DFT results

Crystal  Space group  Functional  Remark  Ratio of the lattice thermal conductivity in r2SCAN at 300 K in the best direction to that in the worst  Lattice thermal conductivity in r2SCAN at 300 K in the worst direction [W/(m K)]  Mean lattice thermal conductivity at 300 K by the Boltzmann equation in r2SCAN [W/(m K)]
Co1 O6 Y3  Cmc2$_{1}$, #36  Boltzmann equation in r2SCAN  without scattering by spins  1.66  2.93  3.70